Formula, Symmetry, Case, Theory, Remark, Result
rhombohedral ordered Ca2NBr0.5I0.5(11-20) surface, R-3m, 7.4 Å film, HISS+SOC, -, theoretical lowest direct bandgap 2.313 eV
cubic Ti6IrPd, Pm-3, "point defect Pd_Ti^×, 32-atom cell, from the pure elements", hybrid DFT (HSE06), doubtful: it includes the strain energy of another functional's geometry, formation energy E_f -1.24 eV